Simulation summary

the aqueous cleavage of the Si-O bond of SiH(GeH3)2-OH (a cluster model of SiGe) by HF2⁻, 3 further explicit waters, etchant at 1 mol/L, associative path
functional: ωB97M-V/SMD//B3LYP-D4
remark: this method missed its lab check
gas-phase electronic part of the Gibbs energy barrier at 25 °C: -109.9 kJ/mol
continuum solvation part of the Gibbs energy barrier at 25 °C: 94.4 kJ/mol
zero-point part of the Gibbs energy barrier at 25 °C: 11.6 kJ/mol
thermal enthalpy part of the Gibbs energy barrier at 25 °C: -1.6 kJ/mol
entropic (-TΔS) part of the Gibbs energy barrier at 25 °C: 57.7 kJ/mol